{"compound": "Si(100)-(2×1), with one H on each dimer atom", "system": "surface Si atom (bonded to 3 Si, and to Cu of the adsorbate; 0.1 Å below the adsorbate-free surface's top heavy atom) beside the adsorbed product of the step Si-H* + Cu(acac)2 → Si-Cu(acac)* + Hacac, coverage 0.85 per nm²", "method": "r2SCAN ΔSCF on r2SCAN+rVV10 geometries", "remark": "its lab check passed, but had no case like this; the product may have lower forms", "Si 2p3/2 binding energy (referenced to the vacuum level of the adsorbate-free surface, calibrated to one measured line) [eV]": 103.71, "Si 2p3/2 binding energy shift relative to the substrate peak [eV]": -0.14, "initial-state contribution to the Si 2p3/2 core-level shift relative to the substrate peak [eV]": -0.06, "relaxation contribution to the Si 2p3/2 chemical shift with respect to the substrate peak [eV]": -0.08}